[r2SCAN+U] NaPb2Mn2V3O12 (C2/c): density ρ = 5.44 g/cm3, formation energy ΔE_cp relative to the most competing phases = 32 meV/atom
[r2SCAN] LiLuFeH6 (F-43m): density ρ = 5.91 g/cm3, formation energy ΔE_cp relative to the most competing phases = -97 meV/atom, atomisation energy per atom = 3.26 eV per atom
[r2SCAN] Bi₈Sn₂AuRh₉Zr₆Hf₄ (P4̄): density ρ = 10.88 g/cm3, formation energy ΔE_cp relative to the most competing phases = 19 meV/atom, atomisation energy per atom = 5.34 eV per atom
[PBEsol] Ir₂LiAs (Fm3̄m): density ρ = 15.07 g/cm3, total density of states (TDOS) at E_F = 0.18 per eV per atom
[r2SCAN+rVV10] NaSi₃As₃ (Pbam): density ρ = 3.41 g/cm3, formation energy ΔE_cp relative to the most competing phases = -21 meV/atom, atomisation energy per atom = 3.80 eV per atom
[r2SCAN] InDy₂Ge₂ (P4/mbm): density ρ = 8.65 g/cm3, formation energy ΔE_cp relative to the most competing phases = 0 meV/atom, total density of states (TDOS) at E_F = 0.45 per eV per atom
[vdW-DF-cx] CsGaTe2 (C2/c): density ρ = 4.91 g/cm3, formation energy ΔE_cp relative to the most competing phases = -56 meV/atom
[r2SCAN] Ir₃TlSb₂Te₆ (C2/m): density ρ = 8.72 g/cm3, formation energy ΔE_cp relative to the most competing phases = 91 meV/atom, atomisation energy per atom = 3.81 eV per atom